{"compound": "CoSnO3", "space_group": "No. 148", "method": "r2SCAN+U", "elastic constant (C15) [GPa]": -6.7}
{"compound": "LiMo3O4(PO4)3", "space_group": "No. 2", "method": "r2SCAN+U", "elastic constant (C45) [GPa]": 7.4, "elastic constant (C46) [GPa]": 3.8, "elastic constant (C56) [GPa]": 4.3}